Simulation summary

Calculations on Ba2YPaO6 (space group Fm-3m) with r2SCAN yield a formation energy of -3.61 eV per atom.

Calculations on Au2S (gold(I) sulfide) (space group Pn-3m) with HSE06 yield a formation energy of -0.14 eV per atom.

Calculations on Li2CaO2 (space group P-3m1) with HSE06 yield a formation energy of -2.31 eV per atom.

Calculations on Rb2LiCoF6 (space group P-3m1) with r2SCAN+U yield a formation energy of -2.77 eV per atom.